| compound | symmetry | case | theory | remark | substitution energy [eV] |
|---|---|---|---|---|---|
| NiCo3B2 | Cmmm, orthorhombic | Fe substitutional on Co (site 3 of 3), 1/18 substitution | SevenNet-l3i5 (machine-learned potential) | - | -0.19 |
| α-Ti | - | substitutional Sc, 1/36 substitution | optB88-vdW | doubtful: it includes the strain energy of another functional's geometry | 0.19 |
| Si2CGe | P3m1, trigonal | Sn substitutional on Ge, 1/9 substitution | r2SCAN | - | 1.70 |
| luzonite-type Ga3InAs4 | - | Zn substitutional on Ga, 1/12 substitution | PBEsol | doubtful | 0.54 |
| Co3NiFe8 | Pm-3m | In substituting for Fe, 1 in 16 | PET-OMat-S (machine-learned potential) | - | -0.29 |
| HCdOCl | P63mc, hexagonal | Al substitutional on Cd, 1/8 substitution | PBEsol | doubtful | -1.64 |
| TaNbCN | P3m1 | Se substituting for C, 1 in 9 | MACE-MPA-0 (machine-learned potential) | - | 2.87 |
| HgKAs | P63/mmc, hexagonal | In substitutional on Hg, 1/8 substitution | LDA | doubtful: it includes the strain energy of another functional's geometry | 0.45 |
| Zn4TeSe3 | P-43m, cubic | Li substitutional on Zn, 1/16 substitution | PBE | - | -0.04 |
| SiO2 | P1, triclinic | Sb substitutional on Si (site 3 of 4), 1/8 substitution | PBE | doubtful | 5.96 |
| MoWS4 | P-6m2 | Nb substituting for W, under +1.6% of biaxial strain in the (0001) plane, 1 in 4 | PET-OMat-S (machine-learned potential) | doubtful: it includes the strain energy of another functional's geometry | -0.78 |
| TaSi3C2Ge2 | Cm, monoclinic | Al substitutional on Si (site 1 of 3), 1/9 substitution | PBE | doubtful: it includes the strain energy of another functional's geometry | -0.07 |
| altaite (PbTe) | - | In substitutional on Pb, 1/16 substitution | LDA | doubtful: it includes the strain energy of another functional's geometry | 0.36 |
| InGaZnO4 | R3m | Sn substituting for Ga, 1 in 4 | r2SCAN | doubtful: it includes the strain energy of another functional's geometry | 2.36 |
| Cu2O | Pn-3m, cubic | Pd substitutional on Cu, 1/32 substitution | PBE | - | 0.46 |
| MoGeSi | I4mm, tetragonal | W substitutional on Mo, 1/9 substitution | PBE | doubtful: it includes the strain energy of another functional's geometry | 0.55 |
| InGa2Al3P6 | Pm | Zn substituting for Ga (site 2 of 2), 1 in 4 | PBEsol | doubtful | 1.06 |
| AgCsO | I4/mmm, tetragonal | P substitutional on O, 1/12 substitution | PBEsol | doubtful | 2.78 |
| β-Si3N4 | P63/m | C substituting for N (site 2 of 2), 1 in 16 | PBEsol | - | 3.81 |
| AlGaPSb | R3m, rhombohedral | Sn substitutional on Al, 1/7 substitution | PBE | doubtful: it includes the strain energy of another functional's geometry | 1.11 |
| Hf3CN2 | C2/c, monoclinic | O substitutional on N (site 1 of 2), 1/12 substitution | r2SCAN | doubtful | -1.23 |
| BiSb5Te6 | P3m1, trigonal | Pb substitutional on Sb (site 3 of 5), 1/15 substitution | PBE+D3(BJ) | doubtful | -0.21 |
| MgSrCa2Si2 | P21/c, monoclinic | Ti substitutional on Ca (8-fold site), 1/8 substitution | PW91 | doubtful: it includes the strain energy of another functional's geometry | 1.50 |
| PdTiGe | P31m, trigonal | Al substitutional on Ge (next to 3 Pd and 6 Ti), 1/9 substitution | PBEsol | doubtful: it includes the strain energy of another functional's geometry | 0.66 |
| MoTaN2 | P3, trigonal | In substitutional on Mo (site 2 of 3), 1/9 substitution | PBEsol | - | 2.36 |
| BaH2 | Fm-3m, cubic | K substitutional on Ba, 1/16 substitution | optB88-vdW | doubtful: it includes the strain energy of another functional's geometry | 3.23 |
| sapphire (Al2O3) | - | F substitutional on O, 1/24 substitution | PBEsol | - | 4.17 |
| Hf2CN | P4/mmm, tetragonal | O substitutional on N, 1/8 substitution | PBEsol | doubtful: it includes the strain energy of another functional's geometry | -1.32 |
| NiIr2RuSi8 | Cmmm, orthorhombic | Zn substitutional on Ir, 1/4 substitution | PET-OMAD-S (machine-learned potential) | - | 2.65 |
| PdCdLi2 | Fm-3m, cubic | Sb substitutional on Pd, 1/8 substitution | revPBE | doubtful: it includes the strain energy of another functional's geometry | 0.08 |
| MoWSeTe3 | P3m1, trigonal | Cl substitutional on Se, 1/4 substitution | r2SCAN | doubtful: it includes the strain energy of another functional's geometry | 0.68 |
| PtSeTe | Cm, monoclinic | Br substitutional on Se (site 2 of 3), 1/9 substitution | PBEsol | - | 0.48 |